Calculated properties

With HISS, we obtain for the yttrium scandium oxide Y3ScO6 (space group R-3, no. 148) (uniaxially strained by +1% along [11-20]) a computed band gap of 7.02 eV. Calculations on Li2TlPO4 (space group I-42m) with HSE yield a computed band gap of 4.57 eV.